First-principles data

| Formula | Symmetry | Case | Method | Remark | Result |
|---|---|---|---|---|---|
| platinum(II) sulfide | P4_2/m, tetragonal | - | r2SCAN meta-GGA | - | band edge's slope at 300 K (conduction edge at a fixed lattice) -0.09 meV/K; band edge's zero point shift (conduction edge at a fixed lattice) -15 meV; band edge's shift at 300 K (conduction edge at a fixed lattice) -35 meV |
| Ag2SnTeS2 | Cmc2_1, orthorhombic | electron transport | r2SCAN + SOC | The undoped crystal's own electrons and holes change the coefficient by 10 μV/K or more up to 10¹⁸ per cm³ at 900 K, and the second set's often at heavier doping and lower temperature too. Those values hang on the gap, and on giving electrons and holes the same relaxation time. r2SCAN usually makes a gap too narrow. HSE06 gives these bands a gap of 1.06 eV | Seebeck coefficient at 600 K (doping 1e+18 per cm³) -308 μV/K; Seebeck coefficient at 600 K (doping 1e+19 per cm³) -142 μV/K; Seebeck coefficient at 600 K (doping 1e+20 per cm³) -59 μV/K |